Computed values

Q: What does r2SCAN meta-GGA give for CsNa2SbO4 (I-42m)?
A: The mean Bader basin volume (Cs) is 33.3 Å³, the mean Bader basin volume (Na) is 9.7 Å³, the mean Bader basin volume (Sb) is 13.6 Å³ and the mean Bader basin volume (O) is 19.8 Å³.